tetragonal BeTlAlSe₄ [I4̄, no. 82]
functional: BEEF-vdW
mh* (harmonic average over directions): 0.301 m0
shear modulus (VRH average): 21.48 GPa
modulus of elasticity (Hill average): 53.83 GPa
C11: 54.13 GPa
C12: 23.46 GPa

Li4AgCl5 [R3m]
functional: DFT-LDA
mh* (harmonic average over directions): 2.098 m0